Calculated properties

amorphous InGaZnO4, In atom (bonded to 5 O; to 6 O without the defect; 1.93 Å from the defect) at an O vacancy (charge 0; the missing O was bonded to 1 In, 1 Ga and 1 Zn; nearest metals Zn at 1.6 Å, Ga at 1.9 Å, In at 1.9 Å, Ga at 2.6 Å and Ga at 3.0 Å) by r2SCAN (remark: such values missed their lab check, which had only other elements; a learned potential made the glass) -> QCC C_Q for In-115 252 MHz, asymmetry parameter η of the electric field gradient tensor 0.49